First-principles data

PBE gives KZrRh$_5$As$_2$ (001) [P4/mmm] (another cut) a surface energy per unit area of 0.44 J/m2. r2SCAN+rVV10 predicts that ThCoSi (001) [P4/nmm] has a surface energy per unit area of 0.89 J/m2. r2SCAN+rVV10 gives the (20-1) surface of K2BaTe2 [C2/m] a surface energy per unit area of 0.19 J/m2. r2SCAN+rVV10 gives KMgH$_2$F (001) [P4/mmm] a surface energy per unit area of 0.61 J/m2. optB86b-vdW predicts that CuCdI$_3$ (01$\bar{1}$2) [P$\bar{3}$m1] (remark: perhaps lowered by a distortion) has a surface energy per unit area of 0.21 J/m2. r²SCAN gives the (110) surface of Be4P6N12Te [I-43m] (remark: may be polar) a surface energy per unit area of 1.95 J/m2. r2SCAN+rVV10 predicts that HfSnS$_3$ (101) [Pnma] has a surface energy per unit area of 0.28 J/m2. r2SCAN+rVV10 predicts that KRaBaPt (0001) [P3m1] has a surface energy per unit area of 0.18 J/m2. PBE gives Ca$_2$Ir (211) [I4/mcm] a surface energy per unit area of 0.71 J/m2. r2SCAN+rVV10 gives In$_3$SnI$_5$ (10$\bar{1}$0) [P$\bar{3}$m1] (remark: perhaps lowered by a distortion) a surface energy per unit area of 0.10 J/m2. r²SCAN gives B33 HfNi (111) [Cmcm] (no spin) a surface energy per unit area of 1.97 J/m2. r2SCAN+rVV10 gives PaTe (110) [Pm$\bar{3}$m] a surface energy per unit area of 1.19 J/m2. r2SCAN+rVV10 predicts that RhSn (211) [Pm$\bar{3}$m] has a surface energy per unit area of 0.92 J/m2. r²SCAN gives MgPtAu (511) [Cmmm] a surface energy per unit area of 1.33 J/m2. r²SCAN gives a (101̄1)-oriented Ni₁₂TbB₆ surface [R3̄m] (treated as non-magnetic) a surface energy per unit area of 2.32 J/m2. r2SCAN+rVV10 gives the (110) surface of YBiO4 [C2/c] (remark: may be polar) a surface energy per unit area of 1.42 J/m2. r2SCAN+rVV10 predicts that SrInSiH (10$\bar{1}$2) [P$\bar{3}$m1] has a surface energy per unit area of 0.78 J/m2. r²SCAN predicts that wolframite-type GaTaO$_4$ (010) has a surface energy per unit area of 0.91 J/m2. r²SCAN predicts that the (10-10) surface of CaRu3B2 [P6/mmm] has a surface energy per unit area of 2.07 J/m2. r2SCAN+rVV10 gives the (11-20) surface of KH3F4 [R-3c] a surface energy per unit area of 0.31 J/m2. PBE gives NiBe$_3$ (110) [Pm$\bar{3}$m] (no spin) a surface energy per unit area of 2.39 J/m2. r2SCAN+rVV10 predicts that cubic K$_2$SnCl$_6$ (110) has a surface energy per unit area of 0.19 J/m2. PBE gives ThPt (010) [Cmcm] a surface energy per unit area of 1.12 J/m2. PBE gives the (001) surface of LiBa2MgSi2 [P-4m2] a surface energy per unit area of 0.25 J/m2. PBE predicts that MoPt2-type VPt$_2$ (110) has a surface energy per unit area of 1.95 J/m2. PBE predicts that the (110) surface of BaSi2 [P4332] has a surface energy per unit area of 0.67 J/m2. r2SCAN+D4 gives Mo$_3$N$_2$S$_6$ (100) [Amm2] (another cut) a surface energy per unit area of 0.04 J/m2. r²SCAN gives the (001) surface of RbPd2P2 [I4/mmm] (another cut) a surface energy per unit area of 0.55 J/m2. PBE predicts that PaRu$_3$ (111) [Pm$\bar{3}$m] has a surface energy per unit area of 1.93 J/m2. r2SCAN+rVV10 gives BaIn$_2$Te$_4$ (100) [P4/nbm] a surface energy per unit area of 0.32 J/m2. r2SCAN+rVV10 predicts that BaBi$_3$ (100) [Pm$\bar{3}$m] has a surface energy per unit area of 0.57 J/m2. r2SCAN+rVV10 predicts that WSi$_2$O$_7$ (111) [P2] (remark: may be polar) has a surface energy per unit area of 1.64 J/m2.